Q: What does PBEsol give for BaPt3 in R-3m?
A: The elastic constant C33 is 130.0 GPa, the elastic constant C44 is 4.12 GPa and the Poisson's ratio (Voigt–Reuss–Hill average) is 0.322.